Computed values

O vacancy near the interface of SiO₂ with the polar basal-plane faces of 4H-SiC, model 3, 0.6 Å into the amorphous SiO2 from interface 2, the C face, (000-1), of 4H-SiC against SiO2, at a site bonded to 1 C + 1 Si
functional: TASK
remark: one site in one model; one charge is only metastable; not converged with the cell's size; the same calculation in HSE06 missed its lab check
ε(+1/0) − E_VBM, 4H-SiC: -1.75 eV